formula; system; method; remark; result
bare Co(0001); "surface Co atom (bonded to 9 Co, and to C of the adsorbate; level with the adsorbate-free surface's top heavy atom; one of 2 alike) beside intact adsorbed Mo(C6H6)2, coverage 1.19 per nm²"; r²SCAN ΔSCF on r²SCAN+rVV10 geometries; "its lab check passed, but had no case like this; partly dissociated, with a bond stretched by over 18%; its calibration, in a metal, may not carry over; about the mean of a spin-split line"; binding energy of the Co 2p3/2 photoemission line (zero at the Fermi level, calibrated using one measured line) 778.32 eV
bare β-Si3N4(0001); "Co atom (in C12H9Co2O6; bonded to 5 C and Co; one of 2 alike) of reacted dicobalt hexacarbonyl tert-butylacetylene (split into C12H9Co2O6 (on N and Si) and H (on N)), coverage 0.67 per nm²"; r²SCAN ΔSCF on r²SCAN+rVV10 geometries; "its lab check passed, but had no case like this; the surface is metastable, as it has a lower form; its calibration, in a metal, may not carry over; other products may be lower; less sure for a transition metal in a compound"; EB(Co 2p3/2) (adsorbate-free surface E_vac = 0, calibrated to one experimental line) 785.94 eV